Calculated properties

formula	symmetry	theory	remark	result
AgNbF6	P-31c	DFT (r2SCAN)	-	electrons per atom (filled shells, Ag 4d) 9.9; band centre from the valence band top (filled shells, Ag 4d) -0.51 eV; electrons per atom (filled shells, Nb 4d) 2.2; band centre from the valence band top (filled shells, Nb 4d) -5.77 eV; electrons per atom (filled shells, F 2p) 5.5; band centre from the valence band top (filled shells, F 2p) -4.28 eV
Na3TbEr2S6	C2/m	hybrid DFT (HSE06)	4f levels left out	calculated least direct gap 3.62 eV
Ca2ZrMoO6	P-1	hybrid DFT (HSE06)	-	calculated band gap 1.29 eV
Ca3HfRh4	P4/mmm	DFT (r2SCAN)	-	states at Fermi level with spin-orbit coupling 0.40 per eV per atom; cohesive energy with spin-orbit coupling 4.69 eV/atom
ScHfRu2	Fm-3m	DFT (r2SCAN)	-	states at Fermi level with spin-orbit coupling 0.44 per eV per atom; cohesive energy with spin-orbit coupling 6.33 eV/atom
Pd3Ag2As2	C2/m	DFT (r2SCAN)	-	permittivity at 633 nm (ε1) -6.1; permittivity at 633 nm (ε2) 15
BaAu4Ge2	C2/m	DFT (r2SCAN)	-	interband ε2 (3 eV) 13; interband ε2 (5 eV) 6.3
Ta2Ga2Al	C2/c	DFT (r2SCAN)	-	interband ε2 (3 eV) 15; interband ε2 (5 eV) 14
MnGa2I4Br4	C2/m	r2SCAN+U+rVV10	-	hole mass (at 23° from the normal to the ab plane) 4.4 m_e; hole mass (along b) 5.3 m_e; hole mass (at 3° from [10−1]) 12 m_e
Ca2CeThAs4	P2/m	DFT (r2SCAN)	-	r2SCAN gap without the coupling 0.65 eV
KZn4Sb3O12	R3	DFT (r2SCAN)	-	r2SCAN gap without the coupling 2.50 eV
V2O3F	Amm2	r2SCAN+U	-	mean Bader basin volume (V) 7.4 Å³; mean Bader basin volume (O) 12.1 Å³; mean Bader basin volume (F) 11.6 Å³